Nb2Br5Cl3 in Cc, no spin
functional: r2SCAN+D4
cell volume per atom: 27.5 Å³/atom

ThAu2Si2 in I4/mmm
functional: r2SCAN meta-GGA
cell volume per atom: 19.2 Å³/atom